According to HSE06, double perovskite CoCa₂TeO₆ has an ε∞ of 3.73, an optical refractive index of 1.93, an optical anisotropy Δn of 0.013, a below-gap reflectance of 0.101 and an αel of 13.4 Å³ per formula unit. At the r2SCAN level, Ca₄YO₁₀B₃ [Cm] shows a wavenumber of the most intense infrared band of 1259 cm^-1, an integrated IR intensity (strongest peak) of 3151 km/mol, a sum of infrared (IR) band intensities of 13443 km/mol and an ωLO,max of 1364 cm^-1. According to r²SCAN+rVV10, HfMo2O8 [P-3m1] has a theoretical band gap of 3.76 eV. At the r2SCAN level, IrSnS [P2₁/c] shows a max. phonon frequency of 327 cm^-1, an average phonon frequency ⟨ω⟩ of 191 cm^-1, a Debye temperature from the first moment of the phonon density of states of 367 K, a largest gap in the vibrational density of states (VDOS) of 21 cm^-1, a zero-point energy (ZPE) of 35.6 meV/atom and a specific heat cv at 298 K of 0.201 kJ/(kg K).